Simulation summary

We ran r2SCAN shifted to the HSE06 gap on orthorhombic KLiMoO4·H2O (space group #61) and found that its long-wavelength refractive index is 1.73, its electronic part of the relative permittivity (εel) is 3.01, its refractive index at 589 nm is 1.76, its long-wavelength refractive-index anisotropy is 0.038, its birefringence value (Δn) at λ = 589 nm is 0.039 and its Abbe number is 36.